Calculated properties

* BaCaLaN2 (P2/m, No. 10): r²SCAN+rVV10 (remark: doubtful: it includes the strain energy of another functional's geometry) mixing enthalpy with respect to R-3m Ca2LaN2 and R-3m Ba2LaN2 10.28 meV atom⁻¹